DFT results

When Ba8Bi4O17 (Cm) is calculated with r²SCAN+rVV10, the formation energy from the elements is -2.3 eV atom⁻¹.
We ran HSE06 on Y2MnSe4 (Fd-3m) and found that its formation energy from the elements is -1.8 eV atom⁻¹.
We ran r²SCAN on Li5Fe5Ti2O12 (P1) and found that its formation energy from the elements is -2.2 eV atom⁻¹.
We ran r²SCAN on Zr2Nb2C3 (C2/m) and found that its formation energy from the elements is -0.8 eV atom⁻¹.
When ZrFe4Al8 (I4/mmm) is calculated with r²SCAN, the formation energy from the elements is -0.4 eV atom⁻¹.
We ran r²SCAN+rVV10 on Nb3Te2 (I4/mmm) and found that its formation energy from the elements is -0.4 eV atom⁻¹.
When LaAu (Pnma) is calculated with r²SCAN, the formation energy from the elements is -0.9 eV atom⁻¹.
When ZrRh3Ge2 (P63/mmc) is calculated with r²SCAN, the formation energy from the elements is -0.8 eV atom⁻¹.
We ran r²SCAN+rVV10 on MgAl2Te2S2 (R-3m) and found that its formation energy from the elements is -1.0 eV atom⁻¹.
When AgAlTe2 (I-42d) is calculated with r²SCAN, the formation energy from the elements is -0.4 eV atom⁻¹.
When FeVSbO6 (P42nm) is calculated with r²SCAN+U, the formation energy from the elements is -2.0 eV atom⁻¹.
We ran r²SCAN0 on Sr4Bi2O (I4mm) and found that its formation energy from the elements is -1.8 eV atom⁻¹.
When Al2As2Te5 (P-3m1) is calculated with vdW-DF-cx, the formation energy from the elements is -0.1 eV atom⁻¹.
We ran r²SCAN on Mg2RhCu3 (R-3m) and found that its formation energy from the elements is -0.2 eV atom⁻¹.
When Co2ZnSi (P4/mmm) is calculated with r²SCAN, the formation energy from the elements is -0.3 eV atom⁻¹.
We ran HSE06 on LaMoN3 (R3c) and found that its formation energy from the elements is -0.9 eV atom⁻¹.